First-principles data

r²SCAN+D3(BJ) predicts that Sc₂ZnHfO₆ [R3, #146] has an electron effective mass of 1.58 mₑ.
PBEsol gives La₃AuGa₂ [P4/mmm, #123] a DOS within ~0.4 eV of EF of 0.808 states/eV per atom.
PBEsol predicts that Ta₃Nb₄ [I4/mmm, #139] has a V/N of 17.6 Å^3/atom.
BLYP+SOC predicts that Fr₂SnCl₄ [I4/mmm, #139] has an E_form of -1.62 eV per atom.